Calculated properties

BaAl$_2$Se$_4$ in P4/nbm | DD-RSH-CAM with spin-orbit coupling | calculated band gap 4.43 eV